Compound & Case & Functional & Remark & Electron affinity χ [eV] \\
\hline
Au2 Br1 I1 & sheet & r2SCAN meta-GGA & doubtful & 2.85 \\